With transition-state theory on HSE06-D3(BJ)//r²SCAN+rVV10 with a ωB97M-V cluster correction, we obtain for the reaction BCl3(g) → BCl2* + Cl* (dissociative adsorption) at the two atoms of one dimer (bare Si and bare Si) on otherwise Cl-covered Si(001)-2×1 (2.36 nm² cell) (remark: r2SCAN+rVV10 missed its lab check on barriers; a barrierless path may exist) a log10(k/s⁻¹) from the adsorbed state at 800 °C of 11.2 and a log10(k/s⁻¹) from the adsorbed state at 1000 °C of 11.3.

Calculations on the reaction SiHCl3(g) → SiHCl2* + Cl* (dissociative adsorption) at two bonded surface atoms (bare Ge and bare Ge) on otherwise H-covered Si(110) (1.25 nm² cell) with transition-state theory on HSE06-D3(BJ)//r²SCAN+rVV10 with a CCSD(T) cluster correction (remark: r2SCAN+rVV10 missed its lab check on barriers) yield a log10(k/s⁻¹) from the adsorbed state at 800 °C of 9.2 and a log10(k/s⁻¹) from the adsorbed state at 1000 °C of 9.6.

With transition-state theory on ωB97M-V//r²SCAN+rVV10 with a CCSD(T) cluster correction, we obtain for the reaction O-H* + O-SiH2(NEt2)* → (O)2SiH2* + HNEt2 (later ligand exchange; following O-H* + SiH2(NEt2)2 → O-SiH2(NEt2)* + HNEt2; the grafted Si is bonded to one O of the surface) on a-SiO2 with 4.1 OH/nm² (cell cross-section 1.45 nm² parallel to the surface) (remark: r2SCAN+rVV10 missed its lab check on barriers; may be largely strain; one patch of a glass that a learned potential made) a base-10 logarithm of the barrier-crossing rate constant in s⁻¹ at 100 °C of 4.5, a base-10 logarithm of the barrier-crossing rate constant in s⁻¹ at 200 °C of 6.2, a base-10 logarithm of the barrier-crossing rate constant in s⁻¹ at 300 °C of 7.2 and a base-10 logarithm of the barrier-crossing rate constant in s⁻¹ at 400 °C of 8.0.

Calculations on the reaction N-H* + Si(nPr)Cl3 → N-Si(nPr)Cl2* + HCl (first ligand exchange) on NH2/NH-terminated β-Si3N4(0001) (6.0 NH2 nm⁻², 6.0 NH nm⁻²) (cell cross-section 1.50 nm² parallel to the surface) with transition-state theory on ωB97M-V//r²SCAN+rVV10 with a CCSD(T) cluster correction (remark: r2SCAN+rVV10 missed its lab check on barriers) yield a log10(k/s⁻¹) from the adsorbed state at 300 °C of 6.8 and a log10(k/s⁻¹) from the adsorbed state at 400 °C of 7.6.